PBE run on tetragonal ordered Cs₀.₅Rb₀.₅H [P4/mmm, No. 123] finished: compression modulus = 10 GPa